{"formula": "low-density amorphous InGaZnO₄ (4.75 g/cm³)", "case": "O atom (bonded to 3 In and 1 Ga at 1.87 to 2.42 Å), undefected host, quenched structure no. 1", "xc": "r²SCAN", "remark": "such values missed their lab check; a learned potential made the glass", "NQCC C_Q for ¹⁷O [MHz]": 4.94, "η (EFG)": 0.56}